Computed values

* anti-post-perovskite V3PN: r2SCAN meta-GGA average volume per atom 11.0 Å³ per atom
* monoclinic PdNa2P2O7 (C2/c): r2SCAN+rVV10 magnetization M 0.00 μB/atom
* orthorhombic Ga2Fe3Mn3 (Pmmm), (112) surface: r2SCAN meta-GGA surface formation energy 1.74 J/m^2
* orthorhombic CrFeMgO4 (Imma): r2SCAN+U shear modulus 75 GPa, E 198 GPa
* LaCoGeN (P4/nmm): r2SCAN+DMFT at 600 K with a fixed double counting, paramagnetic DMFT spectral gap in the paramagnetic state 0.0 eV, DFT+DMFT mass enhancement factor 1.23, DMFT instantaneous local magnetic moment 1.384 Bohr magnetons, local magnetic moment at long times in dynamical mean-field theory 0.14 Bohr magnetons
* orthorhombic NiMg2Pr (Cmcm): r2SCAN meta-GGA bulk modulus B_0 56 GPa
* Ag3PO4 (P-3m1): r2SCAN meta-GGA mass density 6.29 g/cm³, decomposition energy (negative if stable) 13 meV atom⁻¹, E_coh per atom 4.14 eV per atom; vs observed: Ag3PO4 (cubic, P-43n): density = 6.37 g/cm³ (298 K)
* GdGaO3 (Pnma): HSE06 hybrid DFT calculated direct band gap 5.73 eV
* triclinic CaAs2P (P-1): HSE06 hybrid DFT calculated band-gap energy 0.17 eV
* rhombohedral MnLi8O6 (R-3): r2SCAN meta-GGA bulk modulus B_0 111 GPa
* orthorhombic MnCaNaO4 (Cmcm): r2SCAN+U bulk modulus B_0 80 GPa
* cubic Cu5Pd3 (Im-3m): r2SCAN meta-GGA relative mass increase Δm/m_0 for the first S uptake step 6.7 %